With LDA, we obtain for GaN in the flat-layer P6_3/mmc-type hexagonal structure (planarity imposed), 50% of cation sites occupied by Sc (on a wurtzite-phase (0001) template at +1% epitaxial strain, single quasirandom Ga24Sc24N48 supercell) (remark: not checked against measurements) an energy relative to the wurtzite film of 102.6 meV per formula unit. Calculations on ZnO in the flat-layer P6_3/mmc-type hexagonal structure (planarity imposed), 33.3% of cation sites occupied by Mg (on a wurtzite-phase (0001) template at 0% epitaxial strain, single quasirandom Zn32Mg16O48 supercell) with r2SCAN+rVV10 (remark: not checked against measurements) yield an energy relative to the wurtzite film of 201.1 meV per formula unit. Calculations on layered hexagonal (held flat) AlN with Mg on 16.7% of the cation sites and Ta on 8.33% of the cation sites (clamped to the wurtzite phase's (0001) plane at +2% biaxial strain, one quasi-random Al36Mg8Ta4N48 cell) with r2SCAN (remark: not checked against measurements) yield an energy relative to the wurtzite film of 190.7 meV per formula unit. Calculations on AlN with dual cation substitution by Zn (8.33%) and Si (8.33%) in the layered-hexagonal (h-BN-type) phase, layers held planar (on a wurtzite-phase (0001) template at -1% epitaxial strain, single quasirandom Al40Zn4Si4N48 supercell) with r2SCAN+rVV10 (remark: not checked against measurements) yield an energy relative to the wurtzite film of 532.0 meV per formula unit. Calculations on AlN in the flat-layer P6_3/mmc-type hexagonal structure (planarity imposed), 33.3% of cation sites occupied by Lu (on a wurtzite-phase (0001) template at 0% epitaxial strain, single quasirandom Al32Lu16N48 supercell) with r2SCAN+rVV10 (remark: not checked against measurements) yield an energy relative to the wurtzite film of 317.8 meV per formula unit. With r2SCAN, we obtain for layered hexagonal (held flat) GaN with Y on 33.3% of the cation sites (clamped to the wurtzite phase's (0001) plane at -2% biaxial strain, one quasi-random Ga32Y16N48 cell) (remark: not checked against measurements) an energy relative to the wurtzite film of 386.3 meV per formula unit. Calculations on GaN in the flat-layer P6_3/mmc-type hexagonal structure (planarity imposed), 33.3% of cation sites occupied by Sc (on a wurtzite-phase (0001) template at +2% epitaxial strain, single quasirandom Ga32Sc16N48 supercell) with LDA (remark: not checked against measurements) yield an energy relative to the wurtzite film of 203.0 meV per formula unit. Calculations on AlN in the flat-layer P6_3/mmc-type hexagonal structure (planarity imposed), 33.3% of cation sites occupied by In (on a wurtzite-phase (0001) template at -1% epitaxial strain, single quasirandom Al32In16N48 supercell) with r2SCAN+rVV10 (remark: not checked against measurements) yield an energy relative to the wurtzite film of 590.7 meV per formula unit. Calculations on ZnO in the flat-layer P6_3/mmc-type hexagonal structure (planarity imposed), 16.7% of cation sites occupied by Mg (on a wurtzite-phase (0001) template at -3% epitaxial strain, single quasirandom Zn40Mg8O48 supercell) with r2SCAN (remark: not checked against measurements) yield an energy relative to the wurtzite film of 366.7 meV per formula unit. Calculations on GaN in the flat-layer P6_3/mmc-type hexagonal structure (planarity imposed), 25% of cation sites occupied by Sc (on a wurtzite-phase (0001) template at +3% epitaxial strain, single quasirandom Ga36Sc12N48 supercell) with r2SCAN+rVV10 (remark: not checked against measurements) yield an energy relative to the wurtzite film of 237.3 meV per formula unit. Calculations on layered hexagonal (held flat) AlN with Lu on 16.7% of the cation sites (clamped to the wurtzite phase's (0001) plane at +2% biaxial strain, one quasi-random Al40Lu8N48 cell) with LDA (remark: not checked against measurements) yield an energy relative to the wurtzite film of 212.2 meV per formula unit. With r2SCAN+rVV10, we obtain for GaN in the flat-layer P6_3/mmc-type hexagonal structure (planarity imposed), 8.33% of cation sites occupied by Y (on a wurtzite-phase (0001) template at -2% epitaxial strain, single quasirandom Ga44Y4N48 supercell) (remark: not checked against measurements) an energy relative to the wurtzite film of 594.0 meV per formula unit. With PBEsol, we obtain for layered hexagonal (held flat) GaN with Y on 16.7% of the cation sites (clamped to the wurtzite phase's (0001) plane at +1% biaxial strain, one quasi-random Ga40Y8N48 cell) (remark: not checked against measurements) an energy relative to the wurtzite film of 377.2 meV per formula unit. With HSE06 on r2SCAN+rVV10 geometries, we obtain for AlN in the flat-layer P6_3/mmc-type hexagonal structure (planarity imposed), 4.17% of cation sites occupied by B (on a wurtzite-phase (0001) template at -2% epitaxial strain, single quasirandom Al46B2N48 supercell) (remark: not checked against measurements) an energy relative to the wurtzite film of 569.4 meV per formula unit. With HSE06 on r2SCAN+rVV10 geometries, we obtain for Al0.67Sc0.33N in the flat-layer P6_3/mmc-type hexagonal structure (planarity imposed), 16.7% of cation sites occupied by La (on a wurtzite-phase (0001) template at -1% epitaxial strain, single quasirandom Al24Sc16La8N48 supercell) (remark: not checked against measurements) an energy relative to the wurtzite film of 297.1 meV per formula unit. Calculations on Al0.67Sc0.33N in the flat-layer P6_3/mmc-type hexagonal structure (planarity imposed), 8.33% of cation sites occupied by La (on a wurtzite-phase (0001) template at +1% epitaxial strain, single quasirandom Al28Sc16La4N48 supercell) with r2SCAN+rVV10 (remark: not checked against measurements) yield an energy relative to the wurtzite film of 246.6 meV per formula unit. Calculations on GaN in the flat-layer P6_3/mmc-type hexagonal structure (planarity imposed), 16.7% of cation sites occupied by Lu (on a wurtzite-phase (0001) template at 0% epitaxial strain, single quasirandom Ga40Lu8N48 supercell) with r2SCAN+rVV10 (remark: not checked against measurements) yield an energy relative to the wurtzite film of 455.3 meV per formula unit. With PBEsol, we obtain for planar layered-hexagonal GaN, constrained flat (film constrained in plane to the (0001) net of the wurtzite phase, equibiaxial strain 0%) (remark: not checked against measurements) an energy relative to the wurtzite film of 559.0 meV per formula unit. Calculations on layered hexagonal (held flat) AlN with La on 8.33% of the cation sites (clamped to the wurtzite phase's (0001) plane at -2% biaxial strain, one quasi-random Al44La4N48 cell) with r2SCAN+rVV10 (remark: not checked against measurements) yield an energy relative to the wurtzite film of 549.2 meV per formula unit. With r2SCAN, we obtain for layered hexagonal (held flat) GaN with La on 16.7% of the cation sites (clamped to the wurtzite phase's (0001) plane at 0% biaxial strain, one quasi-random Ga40La8N48 cell) (remark: not checked against measurements) an energy relative to the wurtzite film of 434.2 meV per formula unit. With r2SCAN, we obtain for Al0.75Sc0.25N in the flat-layer P6_3/mmc-type hexagonal structure (planarity imposed), 16.7% of cation sites occupied by La (on a wurtzite-phase (0001) template at 0% epitaxial strain, single quasirandom Al28Sc12La8N48 supercell) (remark: not checked against measurements) an energy relative to the wurtzite film of 308.1 meV per formula unit. Calculations on AlN in the flat-layer P6_3/mmc-type hexagonal structure (planarity imposed), 8.33% of cation sites occupied by Gd (on a wurtzite-phase (0001) template at +2% epitaxial strain, single quasirandom Al44Gd4N48 supercell) with LDA (remark: not checked against measurements) yield an energy relative to the wurtzite film of 252.9 meV per formula unit. With HSE06 on r2SCAN+rVV10 geometries, we obtain for AlN in the flat-layer P6_3/mmc-type hexagonal structure (planarity imposed), 16.7% of cation sites occupied by B (on a wurtzite-phase (0001) template at -2% epitaxial strain, single quasirandom Al40B8N48 supercell) (remark: not checked against measurements) an energy relative to the wurtzite film of 433.5 meV per formula unit. With LDA, we obtain for layered hexagonal (held flat) AlN with Sc on 41.7% of the cation sites (clamped to the wurtzite phase's (0001) plane at +1% biaxial strain, one quasi-random Al28Sc20N48 cell) (remark: not checked against measurements) an energy relative to the wurtzite film of 52.8 meV per formula unit.